Computed values

Sr2TiSnO6 (P4/mmm) by SevenNet-l3i5 (machine-learned potential) -> volume per atom 13.1 Å³/atom
NbSiC2 (P63mc), at 5 GPa by optB88-vdW -> mean density of states in a window of roughly ±0.2 eV centred on EF 0.453 states/eV per atom